First-principles data

Formula & Symmetry & Theory & Remark & Result \\
\hline
C$_{14}$H$_{18}$Cl$_2$N$_6$O$_6$ & No. 2 & r²SCAN+rVV10 & - & energy offset between the first and second valence bands 0.17 eV \\
PdNi$_3$Sr$_2$As$_4$ & No. 115 & DFT-r2SCAN & - & density of electronic states at ε$_F$ 0.59 per eV per atom \\
GaAg$_3$Sr$_4$ & No. 25 & DFT-r2SCAN & - & stiffness coefficient c$_{44}$ 18.7 GPa; stiffness coefficient c$_{55}$ 15.7 GPa; stiffness coefficient c$_{66}$ 19.5 GPa \\
MnCeBa$_2$S$_5$ & No. 36 & r²SCAN+rVV10 shifted to the HSE06 gap & - & static refractive index n(0) 2.46; ion-clamped dielectric constant 6.03; real refractive index (589 nm) 2.64; birefringence Δn at long wavelengths 0.197; double refraction for 589 nm light 0.198; photon energy at which the direct absorption coefficient reaches 1 μm⁻¹ 1.58 eV \\
Li$_6$I$_5$Br & No. 12 & r²SCAN+rVV10 & - & energy offset between the first and second valence bands 0.00 eV \\
Gd & Cmme & DFT-r2SCAN & - & real part ε$_1$ of the complex permittivity for 633 nm light -4.9; imaginary part of the dielectric constant at a wavelength of 633 nm 16 \\
MnCaSe$_2$ & No. 166 & DFT-r2SCAN & - & average Bader charge of Ca 1.48 e; average Bader charge of Mn 1.22 e; average Bader charge of Se -1.35 e \\
Cs2AmO4 & I4/mmm & DFT-r2SCAN & - & magnitude of the Am spin magnetic moment with spin-orbit coupling 2.70 μ_B \\
CsTlTiO3 & Cmcm & DFT-r2SCAN & - & E$_g$ (r2SCAN, no SOC) 3.19 eV \\
Ga$_4$Ni$_6$Sr & No. 187 & DFT-r2SCAN & - & R(450 nm) 47 %; R(550 nm) 55 %; R(633 nm) 59 %; R(650 nm) 60 % \\
triclinic Tm$_{3}$CuO$_{6}$ & P-1, No. 2 & r²SCAN shifted to the HSE06 gap & 4f levels left out & calculated absorption edge offset above E$_g$ 0.32 eV; photon energy at which the direct absorption coefficient reaches 10 μm⁻¹ 2.86 eV; 589 nm absorption coefficient due to k-conserving transitions 0.00 per μm; ideal solar cell efficiency for a 0.5 μm thick absorber with direct absorption only 10.9 % \\
Ga$_2$CdI$_6$ & No. 146 & DFT-HSE06 & - & calculated E$_g$^dir 3.09 eV; calculated SOC-corrected band gap 2.43 eV; calculated min. direct gap (incl. SOC) 2.88 eV \\
LiCeSn2Br8 & P2/m & r²SCAN+U & - & E_above_hull 46 meV/atom; theoretical density 4.14 g/cc \\
BiSnPt$_2$Sr & No. 11 & r²SCAN+rVV10 & - & Bader volume averaged over Sr sites 19.4 Å3; Bader volume averaged over Pt sites 27.1 Å3; Bader volume averaged over Sn sites 20.5 Å3; Bader volume averaged over Bi sites 26.1 Å3 \\
PtCo$_3$Te$_8$ & No. 12 & r²SCAN+rVV10 & - & minimum Co–Te interatomic distance 2.54 Å; minimum Pt–Te interatomic distance 2.66 Å \\
Sr$_2$FeNbO$_6$ (strontium iron niobate) & No. 123 & r²SCAN+U & - & m$_e$* 1.60 m₀ \\